formula	functional	shortest Cl–Al bond length between adsorbate and surface [Å]	longest Al-C bond length in the adsorbate [Å]	longest carbon-carbon bond length in the adsorbate [Å]	Al–Cl bond length in the adsorbate [Å]
Al(CH3CH(CH2)CH3)3Cl adsorbed on Al/Cu-terminated θ-CuAl2(101)	rev-vdW-DF2	2.26	2.01	1.54	2.58